{"compound": "gaseous GaMe(AsH3)", "system": "name: (arsine)(methyl)gallium", "method": "r²SCAN-D4//ωB97X-D3(BJ)", "remark": "not checked against measurements", "vertical ionization potential [eV]": 7.33, "adiabatic ionization potential [eV]": 6.87}
{"compound": "bare (0001) surface of α-Al₂O₃", "system": "ordered monolayer of the alcohol C18H38O (R-OH → RO* + H*, R = octadecyl, H* on a surface anion), areal density 3.41 nm⁻², 2-molecule supercell", "method": "BEEF-vdW on rev-vdW-DF2 geometries", "remark": "not checked against measurements", "reaction energy per molecule relative to the uncoated surface and gas-phase molecules (negative = favorable) [eV]": -2.63}
{"compound": "CN adsorbed on Ru(0001) precovered with 7.9 CH per nm²", "system": "1.02 nm² cell", "method": "r²SCAN+rVV10//rev-vdW-DF2", "remark": "the same calculation in rev-vdW-DF2 missed its lab check on clean surfaces; the layer has a lower arrangement that the search missed", "E_f [CH₄(g)/NH₃(g)/H₂(g) reference] [eV]": 2.10, "coverage-induced change in adsorption energy from the clean surface (positive if weaker) [eV]": 0.29}
{"compound": "amorphous WO₃, OH coverage 4.1 nm⁻² (native WOx model)", "system": "tricarbonyl(trimethylenemethane)ruthenium adsorbed on a full inhibitor layer of trimethoxy(propyl)silane (bound by Si(nPr)(OMe)3 + H* → SiC5H13O2* + CH4O; 2.0 per nm²), surface cell area 1.46 nm²", "method": "HSE06-D3(BJ)//r²SCAN+rVV10", "remark": "not checked against measurements; one patch of a glass that a learned potential made", "molecular E_ads, negative for exothermic adsorption [eV]": -0.58}
{"compound": "α-cristobalite SiO₂(101) slab with single (Q3) silanols at a coverage of 4.9 nm⁻²", "system": "C atom (in C4H11NSi; bonded to 3 H and C; one of 2 alike) of the adsorbed product of the step O-SiH2(NEt2)* + H → O-SiH(NEt2)* + H2 (earlier: SiH2(NEt2)2 binds at O-H and loses NEt2 as HNEt2), at a coverage of 0.61/nm²", "method": "PBEsol ΔSCF on r²SCAN+rVV10 geometries", "remark": "not checked against measurements; the product may have lower forms", "core-level C 1s binding-energy shift (relative to C bonded to 3 H and C in gaseous SiH2(NEt2)2) [eV]": 0.10}
{"compound": "gas-phase dissociation SbH2(NHMe) → SbH(NHMe) + H", "method": "B2GP-PLYP-D3(BJ)//ωB97X-D3(BJ)", "remark": "not checked against measurements", "bond dissociation energy D_0 [eV]": 2.61}
{"compound": "amorphous phase of In-Ga-Zn-O with 1:3:2 cation stoichiometry", "system": "O atom (bonded to 2 In, 1 Ga and 1 Zn at 1.87 to 2.40 Å), non-defective cell, melt-quench realization 3", "method": "HSE06 on r²SCAN geometries", "remark": "such values missed their lab check; a learned potential made the glass", "C_Q (e²qQ/h) of ¹⁷O [MHz]": -2.39}
{"compound": "a-HfO₂ slab with 6.7 surface OH per nm²", "system": "reaction [C5H7O2]* + Hf(OtBu)4 → OtBu* + [C5H7O2]Hf(OtBu)3* (Hf(OtBu)4 = tetrakis(tert-butoxo)hafnium) at a full inhibitor layer of acetylacetone (enol) (bound by Hacac + OH* → C5H7O2* + H2O; 3.3 per nm²), cell footprint 1.19 nm², gas pressure set to 10 Pa", "method": "transition-state theory on optB88-vdW//r²SCAN+rVV10", "remark": "not checked against measurements; a higher saddle may lie on the way; an unconfirmed saddle; crowded by its periodic images; one patch of a glass that a learned potential made; with estimated vibrations", "Arrhenius Ea of the reaction from the adsorbed state at 250 °C [eV]": 3.50, "log10 of the rate constant from the adsorbed state in s⁻¹ at 250 °C": -25.0}
{"compound": "Mo(110) with a terrace Cl coverage of 0.9 nm⁻²", "system": "etch step *MoCl + *Cl → MoCl2(g) (the Mo is an adatom, and takes Cl from the terrace), 1.12 nm² supercell", "method": "rev-vdW-DF2//r²SCAN+rVV10", "remark": "not checked against measurements; the open-shell product is less sure", "desorption energy of the gaseous product from its lowest adsorbed form found [eV]": 6.05}
{"compound": "gaseous GeMe3(OtBu)", "system": "name: (tert-butoxy)trimethylgermane", "method": "ωB97M-V//ωB97X-D3(BJ)", "O 2p component of the MO emptied upon vertical ionization [%]": 61, "C 2p component of the MO emptied upon vertical ionization [%]": 30, "rms radius of the hole orbital for vertical ionization [Å]": 1.8}
{"compound": "Ti₂AlC", "space_group": "P6₃/mmc", "system": "H interstitial, another low-energy site, H coordinated by 3 Ti, 3 Al and 1 C, 2.07 Å from the nearest ideal Ti lattice site", "method": "r²SCAN", "remark": "not checked against measurements", "energy above the r2SCAN ground-state configuration (H coordinated by 1 Al and 3 Ti, ZPE not included) [eV]": 0.18}
{"compound": "isolated system of one neutral magnesium atom and one neutral iron atom", "system": "lowest-energy state found, separate α and β spatial orbitals", "method": "scalar-relativistic r²SCAN", "net unpaired electron count at an internuclear distance of 0.15 Å": 0.00, "net unpaired electron count at an internuclear distance of 0.2 Å": 0.00, "net unpaired electron count at an internuclear distance of 0.25 Å": 0.00, "net unpaired electron count at an internuclear distance of 0.3 Å": 0.00, "net unpaired electron count at an internuclear distance of 0.35 Å": 0.00, "net unpaired electron count at an internuclear distance of 0.4 Å": 0.00}
{"compound": "hexagonal gallium nitride", "system": "substitutional F on the N site paired with the Ga vacancy, N↑ − N↓ equivalent to 2 μB at q = +1 and 1 μB at q = 0", "method": "r²SCAN", "remark": "the spin is unsure", "configuration-coordinate difference ΔQ between the q = +1 and q = 0 equilibrium geometries [amu^½ Å]": 1.38, "largest single-atom relaxation between charge states +1 and 0 [Å]": 0.07}
{"compound": "HfO₂ (polar orthorhombic Pca2₁) doped with Ba on 3.12% of the cation sublattice and charge-balanced by vacancies on 1.56% of O sites", "system": "(001) film under -3% biaxial strain, one quasirandom Hf₃₁BaO₆₃ supercell, lowest of the unconstrained polarization-reversal paths found, 32 f.u. reversed", "method": "PBEsol", "remark": "not checked against measurements; the path passes a structure below both polar states", "energy barrier to polarisation reversal, ΔEb [meV per formula unit]": 28.2}
{"compound": "gas-phase DI channel e⁻ + CuCl(OH) → 2e⁻ + Cu(OH)⁺ + Cl", "method": "r²SCAN-D4//ωB97X-D3(BJ)", "remark": "not checked against measurements", "0 K thermochemical limit for the reaction [eV]": 12.78}
{"compound": "polar orthorhombic (Pca21) ZrO2 with Dy on 6.25% of the cation sites and compensating vacancies on 1.56% of the O sites", "system": "stress-free, one quasi-random Zr30Dy2O63 cell, lowest unconstrained path found for polarization reversal in 32 formula units", "method": "r²SCAN+rVV10", "remark": "4f levels left out", "VTS per cation [Å³]": 34.26, "theoretical VBM–CBM gap (at the transition state) [eV]": 4.11}